At the r2SCAN level, Cu5 Mn1 (Amm2) (remark: not the ground state) shows a density of states within about 0.4 eV of the Fermi energy of 0.389 states/eV per atom, a spin polarization P close to the Fermi level of -22.81 % and a largest single-site spin moment (m_max) of 3.963 μB.
According to r2SCAN, Pb1 Pt5 (Cmmm) has a density of states within about 0.4 eV of the Fermi energy of 0.793 states/eV per atom.
At the MGGAC level, Fe6 Mn1 Pt1 (Pmm2) shows a density of states within about 0.4 eV of the Fermi energy of 0.624 states/eV per atom, a spin polarization P close to the Fermi level of -49.88 % and a largest single-site spin moment (m_max) of 3.350 μB.
At the PBEsol level, Hf1 N1 Ti1 Zn1 (P2/c) (superlattice, 2/2 stacking) shows a density of states within about 0.4 eV of the Fermi energy of 0.497 states/eV per atom.
According to PBEsol, Cu1 Fe1 Ni1 Pt1 (I-4m2) has a density of states within about 0.4 eV of the Fermi energy of 0.641 states/eV per atom, a spin polarization P close to the Fermi level of -33.81 % and a largest single-site spin moment (m_max) of 2.941 μB.
According to BEEF-vdW, Au1 Cu3 (I4/mmm) has a density of states within about 0.4 eV of the Fermi energy of 0.294 states/eV per atom.
At the HISS level, C15 TiCr2 shows a density of states within about 0.4 eV of the Fermi energy of 0.346 states/eV per atom, an arithmetic mean of the Voigt and Reuss shear moduli of 74.99 GPa, a polycrystalline Young's modulus (Hill) of 204.1 GPa, a second-order elastic constant C11 of 307.3 GPa, a second-order elastic constant C12 of 213.8 GPa and a second-order elastic constant C44 of 102.9 GPa.
According to LDA, Au1 Ga1 Ni1 Pt1 (P4/mmm) (superlattice, 2/2 stacking) (remark: doubtful) has a density of states within about 0.4 eV of the Fermi energy of 0.714 states/eV per atom.
At the HSE06 level, In1 S1 (Fm-3m) shows a density of states within about 0.4 eV of the Fermi energy of 0.389 states/eV per atom.
According to r2SCAN, L12 TiPd3 (Pm-3m) has a density of states within about 0.4 eV of the Fermi energy of 0.816 states/eV per atom.
At the optPBE-vdW level, Fe1 Rh1 Ti2 (Fm-3m) shows a density of states within about 0.4 eV of the Fermi energy of 0.996 states/eV per atom, a spin polarization P close to the Fermi level of 20.78 %, a largest single-site spin moment (m_max) of 0.934 μB, an E_MAE (easy axis > 0) of 0.000 meV/atom, a volumetric magnetocrystalline anisotropy K_mc (positive for easy axis, negative for easy plane) of 0.000 MJ/m³ and an orbital magnetic moment μ_L of the most magnetic species of 0.013 μB.
At the r2SCAN+SOC level, Si1 Ta1 Ti1 (P4/mbm) (superlattice, 1/1 stacking) shows a density of states within about 0.4 eV of the Fermi energy of 0.576 states/eV per atom.